{"formula": "Pd2Al3", "sg": "P-3m1", "case": "free-standing 0.97 nm diameter [0001] nanowire, 24 atoms per repeat, as Al14Pd10", "xc": "PBEsol + non-self-consistent spin-orbit coupling on rescaled r2SCAN geometries", "N(EF) [states/(eV atom)]": 0.467}
{"formula": "layered hexagonal (held flat) Al0.75Sc0.25N with Zn on 2.08% of the cation sites and Hf on 2.08% of the cation sites", "case": "stress-free, one quasi-random Al34Sc12HfZnN48 cell", "xc": "LDA", "remark": "the same calculation in HSE06 missed its lab check", "calculated energy gap (counting any defect levels) [eV]": 1.77}
{"formula": "gaseous SiCl3(OMe)", "case": "name: trichloro(methoxy)silane", "xc": "binary-encounter-Bethe (BEB) theory on G0W0 levels//ωB97X-D3(BJ)", "remark": "not checked against measurements", "total cross section for ionization by electron impact at 12 eV [Å²]": 0.0221, "total cross section for ionization by electron impact at 15 eV [Å²]": 1.60, "total cross section for ionization by electron impact at 20 eV [Å²]": 5.47, "total cross section for ionization by electron impact at 30 eV [Å²]": 11.1, "total cross section for ionization by electron impact at 50 eV [Å²]": 15.8, "total cross section for ionization by electron impact at 70 eV [Å²]": 16.8}
{"formula": "interstitial Ni in amorphous La2Hf2O7", "case": "averaged over cells with only the lowest-energy site of each counted", "xc": "DD-PBE0 on r2SCAN geometries", "remark": "not checked against measurements; a learned potential made the glass; charge or spin leaves the guest in some cells", "transition level ε(0/-) measured from the VBM [eV]": 4.68}
{"formula": "HCHO* → CH2* + O*, Rh(111), 2.5 Me-amd nm⁻² precoverage", "case": "1.57 nm² cell, Me-amd: N,N'-dimethylacetamidinate", "xc": "harmonic transition-state theory on r2SCAN+rVV10//rev-vdW-DF2", "remark": "the same calculation in rev-vdW-DF2 missed its lab check on clean surfaces' barriers; the slab's lower magnetic state isn't used", "log₁₀ of the forward rate constant kf (s⁻¹) at 200 °C": 0.9, "log₁₀ of the forward rate constant kf (s⁻¹) at 300 °C": 3.1, "log₁₀ of the forward rate constant kf (s⁻¹) at 400 °C": 4.6, "log10(k_rev/s⁻¹) at 300 °C, per site at unit coverages": -0.5}
{"formula": "gas-phase formation of SiHF3 and GeH3F from SiF4 and GeH4 via ligand exchange", "xc": "ωB97X-D3(BJ)", "Si–F bond distance (reacting bond, first reactant) [Å]": 1.57, "Si–F Mayer bond order in the first reactant (reacting bond)": 1.20, "net charge on the Si atom in reactant 1 by Hirshfeld partitioning [e]": 0.69, "bond distance d(Ge–H) (reactant 2, reacting bond) [Å]": 1.53, "Mayer bond order (MBO) of the reactive Ge–H bond in the second reactant": 0.96, "Ge Hirshfeld charge (reactant 2) [e]": 0.24}
{"formula": "wurtzite AlN with Ga on 12.5% of the cation sites and Gd on 12.5% of the cation sites", "case": "stress-free, one quasi-random Al36Ga6Gd6N48 cell, uniform polarization reversal through the layered hexagonal structure", "xc": "r2SCAN+rVV10", "remark": "4f levels left out", "transition-state cell volume normalised by the number of cation sites [Å³]": 21.74, "c/a ratio at the transition state": 1.290, "calculated energy gap (at the transition state) [eV]": 2.64}
{"formula": "amorphous In-Ga-Zn oxide (In:Ga:Zn = 1:1:4)", "case": "O atom (bonded to 2 In and 2 Zn; 3.44 Å from the defect) at an O vacancy holding one H (charge -1; as H on metal; the missing O was bonded to 1 In and 2 Zn; nearest metals Zn at 1.6 Å, Zn at 1.8 Å, In at 1.8 Å, Zn at 2.8 Å and In at 2.9 Å)", "xc": "r2SCAN", "remark": "such values missed their lab check; a learned potential made the glass; metals trap two of the electrons, and in HSE06 such forms are almost never as stable as charge +1", "¹⁷O NMR quadrupolar coupling parameter C_Q [MHz]": -3.24, "EFG tensor asymmetry": 0.64}
{"formula": "gaseous TeCl(NMe2)", "case": "name: chloro(dimethylamido)tellurium", "xc": "ωB97M-V//ωB97X-D3(BJ)", "remark": "the ion is at best metastable", "cation energy change on optimisation from the neutral molecule's geometry [eV]": -0.44}
{"formula": "R3m InGaZnO4 with 11.1% of the Zn atoms replaced by Ce (1.4×10²¹ cm⁻³)", "case": "gallium and zinc occupying different crystal layers, neutral dopant superlattice, r2SCAN cell parameters of the undoped host, SOC excluded", "xc": "TASK on r2SCAN geometries", "remark": "the same calculation in HSE06 missed its lab check", "calculated band gap change of the undoped host at the same electron concentration in a jellium background [eV]": -0.034, "absorption-edge blueshift for the pristine host with as many added electrons and a uniform compensating background [eV]": 1.244, "optical effective mass of the undoped host with the same number of electrons added in a jellium background [mₑ]": 0.473, "unscreened free-carrier plasma energy of the undoped crystal with as many electrons and a uniform neutralising background [eV]": 1.99}
{"formula": "slab of Al0.25Ga0.75N with Si3N4-covered polar faces", "case": "N atom (bonded to 1 H at 1.02 Å and 2 Si at 1.75 to 1.81 Å; 2.7 Å from the defect's centre; 2.2 Å into the amorphous Si3N4 from the interface at the N face (000-1) of Al0.25Ga0.75N) at an N vacancy (charge -1; 3.7 Å into the amorphous Si3N4 from the interface at the N face (000-1) of Al0.25Ga0.75N) in a stack", "xc": "PBEsol ΔSCF on HSE06 geometries", "remark": "atoms' shifts narrowly missed their lab check; one small model of the interface", "N 1s binding energy shift with respect to the same atom without the defect [eV]": -0.26, "initial-state term of ΔEB(N 1s) relative to the same atom in the defect-free model [eV]": -0.29, "N 1s chemical shift due to final-state effects, relative to the same atom in the defect-free system [eV]": 0.03}
{"formula": "monoclinic HfO2", "sg": "P21/c", "case": "La on Hf's site next to interstitial H, in its lowest form at each charge", "xc": "HSE06", "remark": "not checked against measurements", "Fermi level above EV at which the stable charge state changes between 0 and -2, for a hydrostatic volume change of -1.5% [eV]": 4.224, "Fermi level above EV at which the stable charge state changes between 0 and -2, for a hydrostatic volume change of +1.5% [eV]": 4.205, "(0/-2) charge transition level above the VBM at +2% biaxial strain in the (001) plane [eV]": 4.233, "Fermi level above EV at which the stable charge state changes between 0 and -2, at -1% strain under uniaxial stress along [100] [eV]": 4.218, "Fermi level above EV at which the stable charge state changes between 0 and -2, at +1% strain under uniaxial stress along [100] [eV]": 4.185}
{"formula": "AlN (aluminum nitride)", "case": "Ti_Al-Zn_Al complex, charge +1, spin 1/2, about Cs symmetry, nucleus: Al with 4 N at 1.87 to 1.91 Å, 1.91 Å from the atom with the most spin", "xc": "HSE06", "²⁷Al nuclear quadrupole coupling constant (NQCC) [MHz]": 4.74, "asymmetry parameter of the electric-field-gradient (EFG) tensor": 0.32, "local spin population from Voronoi analysis [electrons]": -0.001, "integrated s spin density inside the atomic PAW sphere [electrons]": -0.003, "site-projected net spin of p character (PAW sphere) [electrons]": -0.003, "atomic d spin population ρd (PAW sphere) [electrons]": 0.004}
{"formula": "Al1 C1 Ti2", "sg": "P63/mmc, hexagonal", "case": "scandium diffusion by exchange with a vacancy, occupying the Al lattice site, associated with a missing Al atom", "xc": "r2SCAN", "remark": "not checked against measurements; a structure wasn't relaxed in its final electronic state; activation energies built on it missed their lab check", "in-plane migration barrier, (001) plane [eV]": 1.00, "maximum saddle-point energy of the dopant-moving jumps, with the lowest dopant–vacancy pair as zero [eV]": 0.82}
{"formula": "zinc-assisted abstraction RuOF4* + Zn* → RuOF3* + ZnF* on Ru(0001) precovered with 15.7 Zn per nm²", "case": "cell cross-section 1.02 nm^2", "xc": "rev-vdW-DF2", "remark": "this method missed its lab check on clean surfaces' barriers; an adsorbed state may be short-lived; the path may rise further; the barrier may be too low, as DFT didn't follow the whole path; a lower minimum lies just before the saddle; only an estimate, as no saddle converged; the top lies below the separated reactants or products", "activation barrier with respect to the separately adsorbed reactants [eV]": -0.18}
{"formula": "amorphous fluorinated silicon oxide (SiOF) with 7 at.% fluorine (simulation cell Si36F8O68)", "case": "reaction Si-O + HBr → Si-Br + H-O of one molecule with one Si-O bond, site selected for a low-lying product state, Si–O distance 1.63 Å, first shell of 4 O for the attacked Si and 2 Si for the leaving O, Si–O–Si = 128°", "xc": "rev-vdW-DF2 on r2SCAN+rVV10 geometries", "remark": "not checked against measurements; the glass is a bond-switching model", "energy of the molecular precursor state relative to the gas-phase molecule plus the empty glass [eV]": 0.24}